DFT results

[RPBE] Co3InN [Pm-3m], (100) surface: O adsorption energy (RPBE) = 0.94 eV, ΔE_ads(CO) at the RPBE level = -1.60 eV, E_ads(O) − E_ads(CO) (RPBE) = 2.54 eV
[r2SCAN+rVV10] La4Rh2Au [I-42d]: elongation of the Wulff polyhedron = 1.09, equilibrium crystal shape (ECS) flatness = 1, largest {hkl} Wulff area fraction = 32 %, average surface energy γ_avg of the Wulff particle = 1.02 J/m2, energy of formation for a particle 5 nanometres in size = -0.510 eV atom⁻¹, sphericity of the Wulff shape = 0.97
[DFT (r2SCAN)] La2O32Sr29(001) surface [Cmmm, #65]: surface energy = 0.63 J/m2
[DFT (r2SCAN)] BiKPb2Se4 [R-3m, #166]: shear elastic modulus = 21 GPa, Young's modulus of elasticity = 54 GPa
[DFT (r2SCAN)] TiP2 [I4/mcm], (101) surface: vacuum work function = 4.85 eV
[mBJ] TeO3 (tellurium trioxide) [R-3c, #167]: calculated offset of the smallest direct gap above Eg from the modified Becke–Johnson (mBJ) potential = 0.00 eV
[DFT (r2SCAN)] IrLaOP(001) surface [P4/nmm, #129], slab: large: DFT-r2SCAN adsorption energy of atomic hydrogen = -1.00 eV, DFT-r2SCAN CO adsorption energy = -1.61 eV, ΔE(H*) − ΔE(CO*) computed with r2SCAN = 0.61 eV
[r2SCAN+rVV10] Se2Sn2SrTe [P-3m1, #164]: net spin moment = 0.00 μB per atom